Simulation summary

Ce replacing Al in sapphire (aluminum oxide) (defect charge of +1) was studied in DFT (PBEsol), where its on-site force constant of Ce along the softest direction equals 16.0 eV/Å², its on-site force constant of Ce along the intermediate principal axis equals 34.1 eV/Å² and its on-site force constant of Ce along the stiffest direction equals 34.1 eV/Å².